Computed values

Q: What does SCAN give for PbAl₂TiO₆ (No. 123)?
A: The volume per atom is 9.9 Å3/atom.